We ran PBEsol on polar orthorhombic (Pca21) HfO<sub>2</sub> with Sc on 3.12% of the cation sites and Ta on 3.12% of the cation sites (fully relaxed Hf<sub>30</sub>ScTaO<sub>64</sub> supercell, one special quasi-random structure) (remark: not checked against measurements) and found that its tr(ε<sub>∞</sub>)/3 is 5.18. When the gas-phase dissociation SiMe2(OSiH3) → SiMe2 + SiH3O is calculated with B2GP-PLYP-D3(BJ)//ωB97X-D3(BJ) (remark: not checked against measurements), the bond dissociation energy (BDE) at 0 K is 4.67 eV. When an interstitial Cl atom in wurtzite BeO in #186 is calculated with DD-RSH-CAM (remark: a lower state may be missing; the guest may have taken a host atom's site; the host's gap may be too wide; this method missed its lab check), the trap level E<sub>t</sub> − E<sub>v</sub> (−/+) is 6.27 eV and the trap depth E<sub>c</sub> − E<sub>t</sub> (−/+) is 5.40 eV. We ran binary-encounter-Bethe (BEB) theory on Hartree-Fock orbitals with an ωB97M-V threshold on gaseous C6F14 (name: perfluorohexane) (remark: not checked against measurements; its ionization threshold is unsure) and found that its electron energy E<sub>max</sub> at peak ionization cross section is 130 eV.